At the r²SCAN+rVV10 shifted to the HSE06 gap level, Hg3PI3 (Pm, No. 6) shows an index of refraction at 31° to the a-axis for a wavelength of 589 nm of 2.97, a RI at 589 nm (21° from the c axis) of 3.06 and a b-axis refractive index at 589 nm of 3.13.
At the r²SCAN+rVV10 shifted to the HSE06 gap level, BaAg2GeSe2S2 (C2, No. 5) shows a refractive index at 589 nm nearly normal to the bc plane of 2.57, a RI at 589 nm (5° from the c axis) of 2.84 and a b-axis refractive index at 589 nm of 2.85.
At the r²SCAN+rVV10 shifted to the HSE06 gap level, Rb2NdPuTe4 (P2/m, No. 10) shows a refractive index n for 589 nm light polarised almost normal to the a–b plane of 2.44, an index of refraction at 3° to the a-axis for a wavelength of 589 nm of 2.80 and a b-axis refractive index at 589 nm of 2.81.
According to r²SCAN+rVV10 shifted to the HSE06 gap, Ba3ScP3 (Pnma, No. 62) has a refractive index for 589 nm light polarised parallel to the a-axis of 3.69, a b-axis refractive index at 589 nm of 3.57 and an index of refraction for c-polarized light (589 nm) of 3.49.
At the r²SCAN+U+rVV10 shifted to the HSE06 gap level, KMnInCl4 (P2_1/m, No. 11) shows a b-axis refractive index at 589 nm of 1.85, a refractive index at 589 nm nearly normal to the bc plane of 1.88 and a RI at 589 nm (5° from the c axis) of 1.90.
According to r²SCAN shifted to the HSE06 gap, Cs2Pd(N3)4 (P2_1/c, No. 14) has an index of refraction at 589 nm for light polarized perpendicular to the ab-plane of 1.61, a refractive index for 589 nm light polarised parallel to the a-axis of 2.15 and a b-axis refractive index at 589 nm of 2.18.
According to r²SCAN shifted to the HSE06 gap, Ra2SrTi3O9 (Cmm2) has a refractive index for 589 nm light polarised parallel to the a-axis of 2.31, a b-axis refractive index at 589 nm of 2.30 and an index of refraction for c-polarized light (589 nm) of 2.22.
At the r²SCAN+rVV10 shifted to the HSE06 gap level, CeTeI (Pmmn, No. 59) shows a refractive index for 589 nm light polarised parallel to the a-axis of 2.35, a b-axis refractive index at 589 nm of 2.45 and an index of refraction for c-polarized light (589 nm) of 2.25.
At the r²SCAN shifted to the HSE06 gap level, BiHgF5 (C2/c, No. 15) shows an index of refraction at 28° to the a-axis for a wavelength of 589 nm of 1.76, a b-axis refractive index at 589 nm of 1.79 and a RI at 589 nm (33° from the c axis) of 1.85.
According to r²SCAN+rVV10 shifted to the HSE06 gap, CaSbS2I (C2/m, No. 12) has a RI at 589 nm (37° from the c axis) of 2.63, an index of refraction at 41° to the a-axis for a wavelength of 589 nm of 2.90 and a b-axis refractive index at 589 nm of 3.10.
According to r²SCAN shifted to the HSE06 gap with spin–orbit coupling, Y2Te3 (P-1, No. 2) has a refractive index n for 589 nm light polarised almost normal to the a–b plane of 3.52, an index of refraction at 16° to the a-axis for a wavelength of 589 nm of 3.65 and an index of refraction at 589 nm along a principal axis tilted 14° from b of 3.67.
At the r²SCAN+U+rVV10 shifted to the HSE06 gap level, NH4WCl6 (C2/c) shows an index of refraction for c-polarized light (589 nm) of 2.35, a b-axis refractive index at 589 nm of 2.37 and a n(589 nm) for E ⊥ bc of 2.53.